{"compound": "bare TiN(100)", "system": "reaction C8H17S* + H2 → OctSH + H* at a full inhibitor layer of 1-octanethiol (bound by OctSH → C8H17S* + ½ H2; 5.6 per nm²), 1.78 nm² cell", "method": "rev-vdW-DF2//r²SCAN+rVV10", "remark": "r2SCAN+rVV10 missed its lab check on layers' densities and losses; a higher saddle may lie on the way", "TS energy relative to separated reactants [eV]": 1.11, "highest energy barrier from a minimum lying on the path itself [eV]": 0.58}
{"compound": "Cu(111) (clean surface)", "system": "reaction Hf(NMe2)4 → C8H23HfN4* + H* (by C-H scission; Hf(NMe2)4 = tetrakis(dimethylamido)hafnium) at a full inhibitor layer of octylphosphonic acid (bound by OctPO3H2 → PC8H18O3* + ½ H2; 5.4 per nm²), less one molecule per cell,, supercell area of 1.48 nm²", "method": "r²SCAN+rVV10", "remark": "not checked against measurements; from a constrained structure, not a true saddle; the inhibitors move aside, over an unknown barrier; the reference layer relaxed to a lower form", "TS energy relative to separated reactants [eV]": 4.04, "transition-state energy relative to the adsorbed state [eV]": 4.57}
{"compound": "amorphous HfO2 with 6.7 OH per nm²", "system": "reaction O-[C3H9Si]* + HfI4 → O-HfI3* + [C3H9Si]I at a full inhibitor layer of (dimethylamino)trimethylsilane (bound by SiMe3(NMe2) + H* → SiC3H9* + C2H7N; 2.5 per nm²), 1.19 nm² cell", "method": "HSE06-D3(BJ)//r²SCAN+rVV10", "remark": "not checked against measurements; one patch of a glass that a learned potential made", "TS energy relative to separated reactants [eV]": 0.76, "transition-state energy relative to the adsorbed state [eV]": 2.32, "reaction energy before product desorption, relative to the separated reactants [eV]": -1.13, "energy of the separated products relative to the separated reactants [eV]": -1.63}
{"compound": "Co(0001) (clean surface)", "system": "reaction CoCp2 → Co(C5H5)* + C5H5* (CoCp2 = bis(cyclopentadienyl)cobalt) at a full inhibitor layer of aniline (bound by aniline → C6H6N* + ½ H2; 2.0 per nm²), less one molecule per cell,, supercell area of 1.47 nm²", "method": "rev-vdW-DF2//r²SCAN+rVV10", "remark": "not checked against measurements; from a constrained structure, not a true saddle; the top may be a constrained point on the way into the layer", "TS energy relative to separated reactants [eV]": -0.46, "inhibitor-induced shift in transition-state energy (inhibited minus uninhibited surface, each at its best site) [eV]": 0.40}